the gas-phase dissociative electron attachment e⁻ + AlH2(NEtMe) → AlH(NEtMe)⁻ + H
functional: ωB97M-V//ωB97X-D3(BJ)
remark: not checked against measurements
thermochemical threshold energy at 0 K: 2.57 eV

gaseous MoCl6, name: molybdenum hexachloride
functional: ωB97M-V//ωB97X-D3(BJ)
Mo 4d share of the extra electron's orbital in the relaxed anion: 59 %
Cl 3p share of the extra electron's orbital in the relaxed anion: 38 %
root-mean-square radius of the extra electron's orbital in the relaxed anion: 1.8 Å

gaseous La(vinyl)Cl2⁺, doublet, rearranged, cation of: dichloro(vinyl)lanthanum
functional: ωB97X-D3(BJ)
zero-point energy: 1.105 eV
lowest harmonic wavenumber: 33 cm-1
highest harmonic wavenumber: 3204 cm-1

gaseous In(C13H20N2O2)Cl (C13H20N2O2 has SMILES CC([O-])=CC(C)=NCCCN=C(C)C=C(C)[O-]), from the crystal with space group P-1, 4 formula units per primitive cell
functional: rev-vdW-DF2
dipole moment: 6.70 D
mean In-Cl bond length: 2.384 Å
mean In-O bond length: 2.138 Å
mean In-N bond length: 2.213 Å

O vacancy near the amorphous Al2O3/amorphous InGa3Zn2O8 interface, 5.1 Å into the amorphous Al2O3 from interface 2, total charge +1, reaction: H in the O vacancy → the vacancy + H on a nearby anion
functional: r2SCAN + transition-state theory with a kT/h prefactor
remark: one path at one site in one model; not checked against measurements
log10 of the zero-point-corrected forward rate per second (at 125 °C): -10.7
log10 of the zero-point-corrected forward rate per second (at 400 °C): -0.8

organosilicate glass (SiCOH) with CH2 as a quarter of its bridges (modelled as Si32C16O48H32), reaction Si-O + H2O → Si-OH + H-O of one molecule with one Si-O bond, at one 1.63 Å bond picked as typical, with the attacked Si bonded to 2 O and 2 C, and the leaving O to 2 Si at an angle of 145° to the bond, in the product
functional: r2SCAN+rVV10
remark: the glass is a bond-switching model
distance from the attacked Si to the leaving O: 3.07 Å
distance from the attacked Si to the molecule's O: 1.63 Å
distance from the molecule's O to the transferred H: 2.68 Å
distance from the leaving O to the transferred H: 0.98 Å

ZnO (P63mc) with La on 2.78% of the Zn sites (1.2×10²¹ cm⁻³), periodic array of neutral dopants, at the undoped r2SCAN lattice, no spin-orbit coupling
functional: LAK on r2SCAN geometries
remark: not checked against measurements
Fermi level above the conduction band edge (undoped host with as many electrons in rigid bands): 1.181 eV
density of states at the Fermi level (undoped host with as many electrons in rigid bands): 2e+21 per eV per cm³

bond scission of adsorbed NH2 that gives NH* and H* on platinum (111)
functional: RPBE//rev-vdW-DF2
activation barrier from the adsorbed reactant: 1.28 eV